First-principles data

DFT-LDA predicts that CdHfN2 [R-3m, No. 166] (on the lattice of MgHfN2) has a lowest optical phonon at the zone centre (negative if imaginary) of 106.5 cm⁻¹.
GGA-PBEsol gives YGaO3 [R32, No. 155] a lowest optical phonon at the zone centre (negative if imaginary) of 128.3 cm⁻¹, a mean electronic relative permittivity of 4.464, a mean lattice thermal conductivity at 300 K of 3.063 W/(m K), a lattice thermal conductivity across the c axis at 300 K of 3.373 W/(m K), a lattice thermal conductivity along the c axis at 300 K of 2.443 W/(m K) and a mean lattice thermal conductivity at 300 K with a single isotope of each element of 3.064 W/(m K).
rVV10 gives Sn3SeS5 [P3m1, No. 156] (-0.75% biaxial strain in the (0001) plane) a lowest optical phonon at the zone centre (negative if imaginary) of 22.82 cm⁻¹.
GGA-PBEsol predicts that Sc2HfTe4 [Cmmm, No. 65] (+1% biaxial strain in the (001) plane) has a lowest optical phonon at the zone centre (negative if imaginary) of 22.55 cm⁻¹.